Compound & Space group & System & Theory & Mean separation ⟨d⟩ between titanium and its 3 closest neighbors [Å] & Mean separation ⟨d⟩ between hafnium and its 3 closest neighbors [Å] \\
\hline
HfTiZnN & P2/m & 1 + 1 superlattice & DFT (r2SCAN) & 2.134 & 2.182 \\